| Compound | Case | Theory | Remark | Quadrupole coupling C_Q of ¹⁷O [MHz] | Field-gradient asymmetry η |
|---|---|---|---|---|---|
| amorphous InGaZnO4 of low density (5.53 g/cm³) | O atom (bonded to 1 In, 1 Ga and 1 Zn at 1.83 to 2.07 Å), defect-free, quenched sample 8 | DFT (r2SCAN) | such values missed their lab check; a learned potential made the glass | 5.12 | 0.70 |